Simulation summary

rhombohedral LaGaO3 (R-3c) (+3.6% shear strain between [0001] and [1-100]) was studied in WC, where its hole mass (harmonic mean over directions) equals 1.287 m_e.
Within PBEsol+SOC, CoNi₂Ga (No. 123) is found to have a density of states within about 0.2 eV of the Fermi level of 1.089 states/eV per atom, a largest spin moment on one atom of 1.197 μB and a largest orbital moment on one atom, in size of 0.084 μB.
NbW₄Si₃C₈ (No. 156) was studied in DFT-PBEsol, where its formation energy equals 0.33 eV per atom.
V₆NiSn (No. 200) was studied in WC, where its density of states within about 0.2 eV of the Fermi level equals 1.714 states/eV per atom.
Within r2SCAN+D3(BJ), GaSe3 (Cmcm) is found to have a formation energy of -0.09 eV per atom.
Within rev-vdW-DF2, WSn₂PtS₈ (No. 10) is found to have a formation energy of -0.46 eV per atom.
Within DFT-HSE06, TiAu₄ (No. 62) (+0.75% biaxial strain parallel to (001)) is found to have a density of states within about 0.4 eV of the Fermi level of 0.312 states/eV per atom, an energy relative to the unstrained cell of 1.520 meV/atom and a mean in-plane stress, positive in tension of 1.915 GPa.
Within vdW-DF-cx, Ba4SbTe2I (I4/mmm) is found to have a shear modulus (Hill average) of 16.79 GPa, a Young's modulus (Hill average) of 42.61 GPa, an elastic constant C11 of 82.82 GPa, an elastic constant C12 of 6.91 GPa and an elastic constant C13 of 6.66 GPa.
Within SevenNet-l3i5 (machine-learned potential), Cd₅HgS₃Se₃ (No. 156) (remark: without LO-TO splitting) is found to have a highest zone-center phonon frequency of 258 cm⁻¹.
Within HSE06+D3(BJ), C6H4S4 (P-1) (remark: doubtful: the cell isn't fully relaxed) is found to have a mean electron effective mass of 2.33 electron masses.
Ti₂HfC (No. 194) was studied in PET-OMat-S (machine-learned potential), where its lowest optical phonon at the zone centre (negative if imaginary) equals 31.53 cm⁻¹.
RbMg₄PAs₂ (No. 123) was studied in DFT-r2SCAN (remark: without LO-TO splitting), where its highest zone-center phonon frequency equals 327 cm⁻¹.
ordered GaSe₀.₅S₀.₅ (No. 8) was studied in rev-vdW-DF2, where its hole mass (harmonic mean over directions) equals 0.337 m_e, its shear modulus (Hill average) equals 17.02 GPa, its Young's modulus (Hill average) equals 41.75 GPa, its Poisson's ratio (Hill average) equals 0.227 and its longitudinal speed of sound in a polycrystal equals 3.275 km/s.
ordered Zr₀.₇₅Ti₀.₂₅Se₂ (No. 65) was studied in DFT-HSE06, where its lattice constant a equals 8.977 Å, its lattice constant b equals 9.031 Å, its lattice constant c equals 7.548 Å, its density equals 5.174 g/cm³, its mean distance to the nearest neighbour equals 2.570 Å and its shortest distance from Ti to its first shell of neighbours equals 2.497 Å.
Within r2SCAN+D3(BJ), Pt₃S₃Se₂Te (No. 156) is found to have a density of states within about 0.2 eV of the Fermi level of 0.537 states/eV per atom.
Within GLLB-SC, AgZnNbO₄ (No. 82) (-1.5% biaxial strain parallel to (001)) is found to have a calculated smallest direct gap of 4.960 eV.